crystal  symmetry  case  theory  mean outward shift of the defect site's first shell of neighbours [Å]  largest shift of a host atom [Å]
ZnLi2Si3  Cm, monoclinic  neutral antisite lithium on the silicon sublattice (LiSi) (next to 3 Li and 4 Si), supercell of 24 atoms  DFT (PBE)  -0.148  0.554
Zn4S3Se  P3m1  neutral Zn vacancy (site 2 of 4), 32-atom cell  DFT (PBE)  -0.068  0.213
Hg3Cd3STe5  Cm, monoclinic  neutral antisite tellurium on the mercury sublattice (TeHg) (site 1 of 3), supercell of 36 atoms  r2SCAN meta-GGA  0.152  0.591
ordered InSb0.5As0.5  P-4m2, tetragonal  neutral antisite indium on the antimony sublattice (InSb), +2% biaxial strain in the (001) plane, 32-atom supercell  DFT (PBE)  -0.016  0.083
CuPd3  I4/mmm, tetragonal  neutral antisite palladium on the copper sublattice (PdCu), supercell of 32 atoms  DFT (PBEsol)  0.028  0.031
ordered SrSe0.75S0.25  Pm-3m, cubic  neutral sulfur vacancy (VS), supercell of 32 atoms  r2SCAN meta-GGA  0.045  0.045
Ti2MoNi  Fm-3m  neutral Ti-on-Ni antisite, 32-atom cell  DFT (PBEsol)  0.062  0.062
layered MnLi2O3  -  neutral lithium vacancy (VLi) (site 3 of 3), supercell of 36 atoms  DFT-LDA  0.044  0.097
GeSi2  P-3m1  neutral Ge vacancy, under -1.2% of biaxial strain in the (0001) plane ({111} on the underlying cubic axes), 54-atom cell  DFT (PBEsol)  -0.319  0.431
Cs2ScAgCl6  Fm-3m  neutral Cs vacancy, 30-atom cell  DFT (PBEsol)  0.068  0.107
TiZr2N3  I4/mmm, tetragonal  neutral zirconium vacancy (VZr), supercell of 30 atoms  r2SCAN meta-GGA  0.098  0.171
CuPt-ordered Ga0.5Al0.5As  -  neutral arsenic vacancy (VAs) (next to 3 Al and 1 Ga), supercell of 28 atoms  DFT (PBE)  -0.227  0.407